| compound | space group | functional | shear modulus of elasticity [GPa] | Young modulus [GPa] |
|---|---|---|---|---|
| TlY3 | Pm-3m, no. 221 | DFT (r2SCAN) | 29 | 72 |